DFT-r2SCAN gives La2CF2 [No. 164] an average volume per atom of 18.2 Å3/atom.
DFT-PBEsol predicts that Zr2Zn intermetallic [No. 139] has an average volume per atom of 19.7 Å3/atom.
DFT-r2SCAN gives MgPdAgIn intermetallic [No. 216] a D_calc of 8.359 g cm⁻³, a mean nearest-neighbour distance of 2.836 Å, a unit-cell edge length a of 6.549 Å and an average nearest-neighbor distance at the 8-coordinate Pd site of 2.836 Å.
rev-vdW-DF2 predicts that hafnium tin lead arsenide (Hf4SnPbAs6) [No. 121] (at the lattice parameters of Hf4PbGeAs6) has a theoretical VBM–CBM gap of 0.00 eV.
DFT-PBEsol predicts that ZnSiN2 (zinc silicon nitride) [No. 160] (remark: doubtful) has a mean electronic dielectric constant ε∞ of 6.029 and a n∞ (orientational average) of 2.455. In experiments on ZnSiN2 (Pna21), the refractive index is 2.205 (film, at 676.4 nm, along c, TE max guided mode, assumed to be n_z).
DFT-HSE06 predicts that lanthanum cobalt silicide (LaCoSi) [No. 109] has a theoretical VBM–CBM gap of 0.00 eV.
SG4 gives Zr2AgIn [Cmmm] an average volume per atom of 20.2 Å3/atom.
DFT-PBEsol gives TiSi3C4 [No. 25] ((001) plane strained biaxially by +0.5%) an average volume per atom of 11.0 Å3/atom.
DFT (LDA) predicts that Ba2CdSeO6 [Fm-3m] (remark: doubtful: the gap is so narrow that the bands may be crossed or inverted) has a theoretical smallest direct gap of 0.063 eV.
mBEEF predicts that Li2AuCoO4 [Pm] has a magnetization M of 0.00 μB/atom.
DFT (LDA) gives RbBrCl2 [No. 166] a total (electronic + ionic) dielectric constant of 8.2.
DFT-r2SCAN gives Ta3Nb5AlGaGe2 [No. 1] a formation energy of -0.36 eV atom⁻¹.